* tetragonal hafnium zirconium oxide (HfZr3O8) in P-4m2: rev-vdW-DF2 (remark: doubtful) hole eff. mass (directional harmonic avg.) 1.661 m₀
* orthorhombic sodium lithium hydride (NaLi3H4) in Pmmm, +1.5% isotropic strain within the (100) plane: mBJ (remark: doubtful) hole eff. mass (directional harmonic avg.) 1.633 m₀
* trigonal C5 Si4 Sn1 in P3m1: GFN1-xTB (tight binding) hole eff. mass (directional harmonic avg.) 1.355 m₀
* tetragonal Br2 Cl1 Cs1 Pb1 in P4/mmm, under uniaxial strain of -4.5% in the [100] direction: PBE hole eff. mass (directional harmonic avg.) 0.158 m₀, energy difference ΔE with respect to the unstrained lattice 13.84 meV per atom, longitudinal stress in uniaxial tension (+) or compression (−) -2.544 GPa